Computed values

[DFT (r2SCAN)] missing O atom with 2 H atoms added, near the boundary of amorphous HfO₂ on amorphous InGaZn₄O₇, 2.7 Å into the amorphous InGaZn4O7 from interface 1 (remark: one site in one model; includes a wider rearrangement of the stack; a lower structure may be missing; the passivant doesn't stay bonded at the defect; not checked against measurements): Eb (positive = bound) vs. 2 isolated interstitial H atoms 5.8 Å into a-InGaZn₄O₇, EF at the VBM of a-InGaZn₄O₇ = 1.08 eV, binding energy relative to 2 separated H interstitials 5.8 Å deep in amorphous InGaZn₄O₇ (positive for binding), with the Fermi level at the a-InGaZn₄O₇ CBM = 1.08 eV